Calculated properties

crystal & symmetry & case & functional & result \\
\hline
NbGeAs & P4/nmm, no. 129 & - & PBEsol+DMFT & largest screened d-shell local moment in the paramagnetic phase 0.000 Bohr magnetons; maximum instantaneous local moment of a d shell 1.709 Bohr magnetons; effective mass enhancement 1.063 \\
Pd$_{3}$Na$_{2}$O$_{4}$ & Immm, no. 71 & uniaxial [001] strain of +2%, laterally clamped & PBEsol & total energy per atom referenced to zero strain 1.668 meV atom⁻¹; σ$_{uniaxial}$ (tensile > 0) 2.129 GPa \\
CsNaMoCl6 & P312 & +1.2% biaxial strain in the (0001) plane & HSE06 & calculated electronic band gap 1.53 eV \\
Ga$_{4}$BNP$_{4}$ & Cm, no. 8 & - & HISS & calculated electronic band gap 1.52 eV \\
GaNaK$_{2}$I$_{4}$ & P2/m, no. 10 & - & r2SCAN & lowest q = 0 optical phonon frequency ν$_{opt}$ (minus sign if imaginary) 31.24 cm^-1; average high-frequency dielectric constant 3.520; direction-averaged n(0) 1.876 \\
Re5Ga & Cmmm & -1.5% biaxial strain in the (100) plane & r2SCAN & electronic density of states near the Fermi level (within about 0.2 eV) 0.868 states/eV per atom; total energy per atom referenced to zero strain 9.036 meV atom⁻¹; avg. in-plane stress (+ = tension) -6.723 GPa \\
InCoFeTi & F$\bar{4}$3m, no. 216 & - & LDA & heat of formation -0.27 eV atom⁻¹ \\
NaFeTiS4 & Cm & at 2.5 GPa & optB86b-vdW & electronic density of states near the Fermi level (within about 0.2 eV) 0.473 states/eV per atom; degree of spin polarisation around E$_{F}$ -68.13 %; maximum local spin moment 0.832 Bohr magnetons \\